Calculated properties

Task: estimate the PBEsol result for the (100) surface of NdRh2Si2 (I4/mmm) (8.0 Å film).
Answer: electronic density of states near the Fermi level (within about 0.2 eV) 0.538 states/eV per atom

Task: estimate the PBEsol result for the trigonal LiAg2 (0001) surface (P-3m1) (13.7 Å film).
Answer: electronic density of states near the Fermi level (within about 0.2 eV) 0.282 states/eV per atom

Task: estimate the BLYP result for AuAgIn (R3m).
Answer: electronic density of states near the Fermi level (within about 0.2 eV) 0.325 states/eV per atom and ⟨v_F⟩ 9.900 10⁵ m/s

Task: estimate the LDA result for the rhombohedral TiAlC2 (10-10) surface (R-3m) (3.6 Å film).
Answer: electronic density of states near the Fermi level (within about 0.2 eV) 0.415 states/eV per atom

Task: estimate the PBEsol result for a (100) thin film of W2Ga5 (about 14 Å thick, with Ge for the outermost Ga).
Answer: electronic density of states near the Fermi level (within about 0.2 eV) 0.526 states/eV per atom

Q: What does RPBE give for tetragonal MoFeAl (I4mm)?
A: The electronic density of states near the Fermi level (within about 0.2 eV) is 0.724 states/eV per atom and the ⟨v_F⟩ is 2.945 10⁵ m/s.

Q: What does LDA (VWN) give for Al2PbGeI2 (P3m1)?
A: The electronic density of states near the Fermi level (within about 0.2 eV) is 0.296 states/eV per atom.

Task: estimate the PBE+D3 result for the β′-CuZn (110) surface (8.2 Å film).
Answer: electronic density of states near the Fermi level (within about 0.2 eV) 0.296 states/eV per atom

Q: What does rev-vdW-DF2 give for the L10 PdPt (110) surface (13.6 Å film)?
A: The electronic density of states near the Fermi level (within about 0.2 eV) is 1.900 states/eV per atom.

Q: What does PBE give for a (100) thin film of PtSi (about 11 Å thick, with Al for the outermost Si)?
A: The electronic density of states near the Fermi level (within about 0.2 eV) is 0.450 states/eV per atom.

Q: What does PBEsol give for orthorhombic TiNiGeSi (Pmn2_1)?
A: The electronic density of states near the Fermi level (within about 0.2 eV) is 0.335 states/eV per atom.

Task: estimate the PBE result for tetragonal BaNi2As2.
Answer: electronic density of states near the Fermi level (within about 0.2 eV) 0.777 states/eV per atom

Task: estimate the WC result for the hexagonal ordered Hf0.5Zr0.5 (11-20) surface (P-6m2) (9.5 Å film) (remark: doubtful).
Answer: electronic density of states near the Fermi level (within about 0.2 eV) 0.881 states/eV per atom

Task: estimate the PBEsol result for the rutile VO2 (001) surface (7.0 Å film).
Answer: electronic density of states near the Fermi level (within about 0.2 eV) 0.473 states/eV per atom, spin polarization ratio near the Fermi energy 81.03 % and highest spin moment of any atom 0.913 μB

Task: estimate the LDA result for a 2D form of 1T-TiSe2 (P-3m1) (3 layers).
Answer: electronic density of states near the Fermi level (within about 0.2 eV) 0.311 states/eV per atom

Task: estimate the PBE result for the (11-20) surface of Fe2SeTe (P-6m2) (7.8 Å film).
Answer: electronic density of states near the Fermi level (within about 0.2 eV) 1.179 states/eV per atom, spin polarization ratio near the Fermi energy -30.97 % and highest spin moment of any atom 1.619 μB